Calculated properties

RPA@PBEsol predicts that cubic Cr₃Pd (Pm3̄n, No. 223) (remark: doubtful: it includes the strain energy of another functional's geometry) has a formation energy of 0.2 eV per atom.

r²SCAN gives monoclinic CaGa₂SiO₆ (Cc, No. 9) a formation energy of -2.7 eV per atom.

r²SCAN predicts that monoclinic ordered Zn₀.₅Cd₀.₅S₂ (P2₁/c, No. 14) has a formation energy of -0.5 eV per atom.

r²SCAN predicts that tetragonal Cu₂ZnPbS₄ (P4̄2m, No. 111) has a formation energy of -0.5 eV per atom.